Simulation summary

VNi2Zn in P4/mmm, v_Ni×, supercell size: 32 atoms, reference: pure elements by GGA-PBEsol → E_f 2.09 eV
zircon-type ScVO4 in I41/amd, Nb substituting for V, 1 in 6 by optB88-vdW (remark: doubtful: it includes the strain energy of another functional's geometry) → substitution energy -0.04 eV
La5NS4 in I4/mmm by PET-OMat-S (machine-learned potential) → GH 40.64 GPa, E_VRH 103.8 GPa, C11 131.8 GPa, C12 75.92 GPa, C13 28.58 GPa, C33 170.5 GPa
Mg4Hf4Sb3As in Amm2 by GGA-PBEsol → compression modulus 78 GPa
Ta5Ru in C2/m by LDA → electronic DOS in a window of about ±0.2 eV centered on the Fermi energy 0.694 states/eV per atom
Na6S2O9 in I4/mmm, neutral S vacancy, 34-atom cell by MS-B86bl (remark: doubtful) → calculated widest DOS gap near the Fermi level EF 1.646 eV
Mg2B in P-3m1 by HSE (remark: doubtful: it includes the strain energy of another functional's geometry) → ΔEf -0.05 eV per atom
Ag4Sn in I4/m by PET-OMat-S (machine-learned potential) → GH 15.15 GPa, E_VRH 42.70 GPa, C11 93.89 GPa, C12 64.02 GPa, C13 75.23 GPa, C33 85.70 GPa